compound  symmetry  case  method  result
monoclinic ordered Sn0.5Si1.5GeC  No. 8  -  PBE  volume 16.9 Å³/atom
trigonal Ta2CN  No. 156  biaxially strained by -1% in the (0001) plane  r2SCAN  strain along the (0001) plane normal 0.913 %
β-manganese(II) pyrovanadate  No. 12  uniaxial [010] strain of +2.4%, laterally clamped  MACE-MPA-0 (machine-learned potential)  E(ε) − E(0) 3.775 meV per atom; uniaxial stress (+ tensile, − compressive) 3.675 GPa
monoclinic ordered W0.5Mo0.5Si2  No. 12  -  PBEsol  volume 13.3 Å³/atom
RuNbO4  Cmmm  -  PBEsol  volume 11.0 Å³/atom
cubic ordered Mg0.5Zn0.5Sc2O4  No. 216  -  SevenNet-0 (machine-learned potential)  G_H 62.88 GPa; E_Hill 164.1 GPa; stiffness matrix element C11 205.3 GPa; stiffness matrix element C12 107.8 GPa; stiffness matrix element C44 74.58 GPa; ν_VRH 0.305
ThGeO4  I41/a  -1.5% biaxial strain in the (001) plane  PBEsol  static dielectric constant ε_0 20.2
Zn2SnSiO6  R3  +2.4% biaxial strain in the (0001) plane, other dimensions held  PBE+D3(BJ)  m_h* (harmonic average over directions) 2.952 mₑ